Compound, Space group, Case, Method, Remark, Surface energy γ [J/m2]
CdO4Zn3(11-20), P3m1, 5.0 Å thick film, DFT (LDA), doubtful: it includes the strain energy of another functional's geometry, 1.04
CuAl3, C2/m, "(010) surface, 9.8 Å film", DFT (r2SCAN), -, 1.02